DFT results

FrLi3S2 (P-3m1, No. 164)
functional: PET-MAD-S 1.6 (machine-learned potential)
bulk modulus: 7 GPa

Mg3HfZr5 (Cm, No. 8)
functional: PET-OMAD-S (machine-learned potential)
bulk modulus: 61 GPa

MgAgCl3 (R-3, No. 148)
functional: PET-OMAD-S+D3(BJ) (machine-learned potential)
bulk modulus: 49 GPa

Mo2RhNi (P4/mmm)
functional: PET-OMat-S (machine-learned potential)
bulk modulus: 244 GPa

LiScRhSb (F-43m, No. 216)
functional: PET-MAD-S 1.6 (machine-learned potential)
bulk modulus: 104 GPa

ZnAl3 (P-6m2, No. 187)
functional: PET-OMAD-S (machine-learned potential)
bulk modulus: 78 GPa

Nb6BiSb (Pm-3)
functional: GGA-PBEsol
bulk modulus: 182 GPa

CsNa2Bi (R-3m)
functional: GGA-PBEsol
bulk modulus: 9 GPa

BaCa3O4 (P4/mmm, No. 123)
functional: SevenNet-l3i5+D3(BJ) (machine-learned potential)
bulk modulus: 90 GPa

Ta3AlC (Cmcm, No. 63)
functional: PET-OMAD-S (machine-learned potential)
bulk modulus: 193 GPa

Cr6PdPtN2 (Fm-3m)
functional: GGA-PBEsol
bulk modulus: 296 GPa

In2GeSb2Te7 (P-3m1, No. 164)
functional: rVV10
bulk modulus: 35 GPa

Ba3In2As2P2 (C2)
functional: MACE-MPA-0+D3(BJ) (machine-learned potential)
bulk modulus: 44 GPa

ZrCuGaAl (Pmmm, No. 47)
functional: PET-MAD-S 1.6 (machine-learned potential)
bulk modulus: 106 GPa

MgTiPdIn (F-43m)
functional: PET-MAD-S 1.6 (machine-learned potential)
bulk modulus: 94 GPa

Ba2As (Fm-3m, No. 225)
functional: PET-OMAD-S (machine-learned potential)
bulk modulus: 32 GPa